Computed values

Ge2SSe2Te (P3m1), at the lattice parameters of Pt2SSe2Te by HSEsol => calculated band gap 0.00 eV
Fr2CsCuF6 (Fm-3m), on the lattice of Fr2CsAgF6 by HSE => calculated band gap 4.07 eV
BaSSe3Sr5Te2 (Cm), -0.8% uniaxial deformation along [100] by DD-RSH-CAM => calculated band gap 3.25 eV
BaAu2O4 (I41/a), -1.2% uniaxial strain along [001] by WC => calculated band gap 1.56 eV